First-principles data

MnPTa in Pnma by r2SCAN => density ρ 11.16 g/cc, energy above the lowest-energy combination of other phases -57 meV/atom, crystal binding energy relative to isolated atoms 5.64 eV atom⁻¹, N(EF) 0.49 per eV per atom
CoK₂O₄Sn in I4̄ by r²SCAN+U => density ρ 4.04 g/cc, energy above the lowest-energy combination of other phases 27 meV/atom
BaZrSe₃ (barium zirconium selenide) in P1̄ by r²SCAN+rVV10 => density ρ 5.22 g/cc, energy above the lowest-energy combination of other phases 70 meV/atom, crystal binding energy relative to isolated atoms 5.16 eV atom⁻¹
AlBrTe in Pnma by r²SCAN+D4 => density ρ 3.94 g/cc, energy above the lowest-energy combination of other phases -26 meV/atom
H₂Li₂MnN₂ in P4̄2₁m by r²SCAN+rVV10 => density ρ 2.76 g/cc, energy above the lowest-energy combination of other phases 52 meV/atom, crystal binding energy relative to isolated atoms 3.56 eV atom⁻¹
CuKSe in P6₃/mmc by r2SCAN => density ρ 4.18 g/cc, energy above the lowest-energy combination of other phases 8 meV/atom
As₈FeO₂₄Pb₃ in P2/m by r²SCAN+U => density ρ 6.32 g/cc, energy above the lowest-energy combination of other phases 26 meV/atom
AlF₆Li₂Na in R3 by r2SCAN => density ρ 2.89 g/cc, energy above the lowest-energy combination of other phases 25 meV/atom, crystal binding energy relative to isolated atoms 4.75 eV atom⁻¹
NiH (nickel hydride) in Fm3̄m by r2SCAN => density ρ 7.96 g/cc, crystal binding energy relative to isolated atoms 3.50 eV atom⁻¹, N(EF) 0.368 per eV per atom
B₂CsF₇ in P1̄ by PBEsol => density ρ 2.70 g/cc
Cs2CuFeO4 in I-4 by r²SCAN+U => density ρ 5.16 g/cc, energy above the lowest-energy combination of other phases 134 meV/atom, N(EF) 0.29 per eV per atom
beta-pyrochlore O₆Os₂Rb by PBE => density ρ 7.02 g/cc, energy above the lowest-energy combination of other phases -43 meV/atom, crystal binding energy relative to isolated atoms 5.27 eV atom⁻¹, N(EF) 0.30 per eV per atom
CsICl₂ (cesium dichloroiodide) in Pnnm by r²SCAN+rVV10 => density ρ 3.69 g/cc, energy above the lowest-energy combination of other phases 22 meV/atom, crystal binding energy relative to isolated atoms 2.58 eV atom⁻¹; vs measured: CsICl2 (R-3m): density = 3.86 g/cm³
NbS₂Sn in P6₃/mmc by PBE => density ρ 5.34 g/cc, energy above the lowest-energy combination of other phases -5 meV/atom, crystal binding energy relative to isolated atoms 4.97 eV atom⁻¹, N(EF) 0.28 per eV per atom; vs measured: density = 5.51 g/cm³ (X-ray density, X-ray powder diffraction)
Ga₂KSn₂Sr in P6₃/mmc by r2SCAN => density ρ 4.56 g/cc, energy above the lowest-energy combination of other phases 8 meV/atom, crystal binding energy relative to isolated atoms 2.94 eV atom⁻¹, N(EF) 0.17 per eV per atom
B₂BeNi in Amm2 by PBE => density ρ 4.77 g/cc, energy above the lowest-energy combination of other phases 207 meV/atom, crystal binding energy relative to isolated atoms 5.27 eV atom⁻¹, N(EF) 0.20 per eV per atom
ClCuN in P3̄m1 by r²SCAN+D3 => density ρ 3.38 g/cc
Zr3VSb5 in P63/mcm by PBE => density ρ 7.64 g/cc, crystal binding energy relative to isolated atoms 4.49 eV atom⁻¹, N(EF) 0.85 per eV per atom
BiRbSe₂ in R3̄m by r²SCAN+rVV10 => density ρ 5.94 g/cc, energy above the lowest-energy combination of other phases -43 meV/atom, crystal binding energy relative to isolated atoms 3.10 eV atom⁻¹
LiN₂V in R3̄m by r2SCAN => density ρ 4.09 g/cc, crystal binding energy relative to isolated atoms 4.88 eV atom⁻¹, N(EF) 0.022 per eV per atom
Br₃CsTi in P6₃/mmc by PBE => density ρ 4.13 g/cc, energy above the lowest-energy combination of other phases 20 meV/atom, crystal binding energy relative to isolated atoms 3.44 eV atom⁻¹
Ac₆AgIn₂ in P6̄2m by r2SCAN => density ρ 8.29 g/cc, crystal binding energy relative to isolated atoms 3.52 eV atom⁻¹
GdCrO3 in Pnma by r²SCAN+U => density ρ 7.63 g/cc, energy above the lowest-energy combination of other phases -76 meV/atom; vs measured: density = 7.662 g/cm³ (perovskite, from unit-cell volume)
BeCl₂ (beryllium chloride) in Fdd2, spin polarization neglected by PBE => density ρ 1.73 g/cc, crystal binding energy relative to isolated atoms 3.66 eV atom⁻¹; vs measured: BeCl2 (orthorhombic, Ibam): density = 1.899 g/cm³ (298 K); BeCl2 (phase not stated): cohesive energy = 258.9 kcal/mol
BeCaO₄Si in Cc by r2SCAN => density ρ 3.01 g/cc, crystal binding energy relative to isolated atoms 6.30 eV atom⁻¹
F₆FeTc in R3̄ by r2SCAN => density ρ 4.26 g/cc, energy above the lowest-energy combination of other phases -31 meV/atom, crystal binding energy relative to isolated atoms 4.48 eV atom⁻¹
O₃TaTl in R3m by r²SCAN+rVV10 => density ρ 9.63 g/cc, energy above the lowest-energy combination of other phases -67 meV/atom, crystal binding energy relative to isolated atoms 6.36 eV atom⁻¹
Rb₂NiF₆ (rubidium hexafluoronickelate(IV)) in Fm3̄m by r2SCAN => density ρ 3.84 g/cc, energy above the lowest-energy combination of other phases -119 meV/atom, crystal binding energy relative to isolated atoms 3.77 eV atom⁻¹
O1-CoO2 in P-3m1 by r²SCAN+U => density ρ 4.80 g/cc, energy above the lowest-energy combination of other phases 187 meV/atom
Ga₃Mg₂Mn in Cmcm by r2SCAN => density ρ 5.11 g/cc, energy above the lowest-energy combination of other phases -10 meV/atom, crystal binding energy relative to isolated atoms 2.73 eV atom⁻¹, N(EF) 0.32 per eV per atom
KNi2As2 in P-3m1 by r2SCAN => density ρ 5.03 g/cc, energy above the lowest-energy combination of other phases 75 meV/atom, crystal binding energy relative to isolated atoms 3.56 eV atom⁻¹, N(EF) 0.50 per eV per atom
SiTiZr in I4/mmm by r2SCAN => density ρ 5.22 g/cc, energy above the lowest-energy combination of other phases 14 meV/atom, N(EF) 0.50 per eV per atom